Simulation summary

Mo1 Si3 W2 Zr3 (space group Amm2); optB86b-vdW; DOS within ~0.2 eV of EF 1.019 states/eV per atom
Mo2NiSi2 (space group P4/mbm); DFT (LDA); DOS within ~0.2 eV of EF 0.609 states/eV per atom
Ag1 Sn1 Zn1 (space group F4̄3m); SCAN+rVV10; DOS within ~0.2 eV of EF 0.324 states/eV per atom; mean Fermi speed 11.83 10⁵ m/s
In1 Zr5 (space group P6̄2m); optB86b-vdW; DOS within ~0.2 eV of EF 0.854 states/eV per atom